Simulation summary

InGaZnO<sub>4</sub> quenched into the amorphous state at 270 K ps⁻¹, In atom (neighbours O at 2.03, 2.07, 2.11, 2.32 and 2.49 Å; nearest metal Zn at 3.14 Å; 4.53 Å from the defect) at an O vacancy (charge +1; the missing O was bonded to 1 In and 2 Zn; nearest metals Zn at 1.7 Å, In at 1.9 Å, Zn at 2.3 Å, In at 3.3 Å and Zn at 3.3 Å) | LAK on r2SCAN geometries (remark: not checked against measurements; a learned potential made the glass; it may ionize in a larger cell; the isotropic part lacks core polarization; this form is never the stable one in HSE06) | isotropic ¹¹⁵In HFCC 47.6 MHz | ¹¹⁵In HFCC (smallest-magnitude principal component) 46.8 MHz | second-strongest principal hyperfine coupling to the indium-115 nucleus 47.2 MHz | strongest principal hyperfine coupling to the indium-115 nucleus 48.8 MHz